[DD-PBE0 on HSE06 geometries] diamond (carbon), Pt substitutional, charge -1, spin 3/2, about Td symmetry, nucleus: C with 4 C at 1.49 to 1.56 Å, 2.59 Å from the atom with the most spin, mean of 12 alike: isotropic ¹³C hyperfine coupling a = -1.28 MHz, axial ¹³C hyperfine coupling b (A∥ = a + 2b) = 0.48 MHz, net spin on the atom (in its Voronoi cell) = 0.017 electrons
[HSE06] 3C-SiC (space group F-43m), P on Si's site next to a vacancy of C, 3C polytype, charge +2, spin 1/2, about C3v symmetry, nucleus: C with 1 P at 1.82 Å and 3 Si at 1.91 Å, 1.82 Å from the atom with the most spin, mean of 3 alike: isotropic ¹³C hyperfine coupling a = 15.9 MHz, axial ¹³C hyperfine coupling b (A∥ = a + 2b) = 5.56 MHz, net spin on the atom (in its Voronoi cell) = 0.051 electrons, net s spin on the atom (in its PAW sphere) = 0.003 electrons, net p spin on the atom (in its PAW sphere) = 0.026 electrons